We ran CCSD(T)//ωB97X-D3(BJ) on the SiH3CH2SiH2⁻ + H dissociation channel of electron attachment to an isolated CH2(SiH3)2 molecule (parent molecule: 1,3-disilapropane) (remark: not checked against measurements) and found that its thermochemical threshold E_th(0 K) is 2.46 eV. We ran B2GP-PLYP-D3(BJ)//ωB97X-D3(BJ) on the gas-phase dissociative ionization e⁻ + SiH2Cl → SiH2⁺ + Cl + 2 e⁻ (remark: not checked against measurements) and found that its thermochemical threshold E_th(0 K) is 12.62 eV. We ran CCSD(T)//ωB97X-D3(BJ) on the gas-phase dissociative ionization e⁻ + GaMe2(AsH3) → GaMe2⁺ + AsH3 + 2 e⁻ (remark: not checked against measurements) and found that its thermochemical threshold E_th(0 K) is 6.16 eV. We ran r2SCAN-D4//ωB97X-D3(BJ) on the gas-phase dissociative electron attachment e⁻ + Ga(allyl)2 → Ga(allyl)⁻ (rearranged) + allyl (remark: not checked against measurements) and found that its thermochemical threshold E_th(0 K) is 0.39 eV. When the As(SiH3)2⁻ + SiH3 channel of dissociative attachment to As(SiH3)3 in the gas phase is calculated with B2GP-PLYP-D3(BJ)//ωB97X-D3(BJ) (remark: not checked against measurements), the thermochemical threshold E_th(0 K) is 0.77 eV. When the gas-phase dissociative ionization e⁻ + ZnEtI → ZnEt⁺ + I + 2 e⁻ is calculated with B2GP-PLYP-D3(BJ)//ωB97X-D3(BJ) (remark: not checked against measurements), the thermochemical threshold E_th(0 K) is 10.34 eV. We ran r2SCAN-D4//ωB97X-D3(BJ) on the gas-phase dissociative ionization e⁻ + Mo(NtBu)2Me2 → Mo(NtBu)2Me + CH3⁺ + 2 e⁻ (remark: not checked against measurements) and found that its thermochemical threshold E_th(0 K) is 12.98 eV. We ran ωB97M-V//ωB97X-D3(BJ) on the gas-phase ion-pair dissociation e⁻ + GeF2Br2 → GeF2Br⁺ + Br⁻ + e⁻ (remark: not checked against measurements) and found that its thermochemical threshold E_th(0 K) is 9.13 eV. When the gas-phase dissociative electron attachment e⁻ + Mo(NtBu)H2 → MoH2 + NtBu⁻ is calculated with PBE0-D3(BJ)//ωB97X-D3(BJ) (remark: not checked against measurements), the thermochemical threshold E_th(0 K) is 4.07 eV. We ran PBE0-D3(BJ)//ωB97X-D3(BJ) on the gas-phase dissociative ionization e⁻ + CrMe → Cr + CH3⁺ + 2 e⁻ (remark: not checked against measurements) and found that its thermochemical threshold E_th(0 K) is 11.86 eV. When the gas-phase dissociative electron attachment e⁻ + InMe2I → InMe2⁻ + I is calculated with ωB97M-V//ωB97X-D3(BJ) (remark: not checked against measurements), the thermochemical threshold E_th(0 K) is 1.90 eV. When the gas-phase dissociative electron attachment e⁻ + MoCpMe → MoCp⁻ + CH3 is calculated with r2SCAN-D4//ωB97X-D3(BJ) (remark: not checked against measurements), the thermochemical threshold E_th(0 K) is 1.76 eV.